DFT results

| Crystal | Space group | System | Method | Mercury Bader net charge at the nearest site to the fault plane [e] | d$_{min}$(Hg–Se) at the site closest to the fault plane [Å] | off-center displacement of Hg at the site closest to the fault plane [Å] | Bader charge of Hg far from the fault [e] | Shortest Hg–Se bond length far from the fault [Å] | Hg off-site displacement (far from the fault plane) [Å] |
|---|---|---|---|---|---|---|---|---|---|
| CdSe | P6$_3$mc | Hg solute atom at an Cd lattice site near the I2 SF on (0001), net charge 0 e | r2SCAN (VASP) | 0.4 | 2.680 | 0.01 | 0.4 | 2.677 | 0.02 |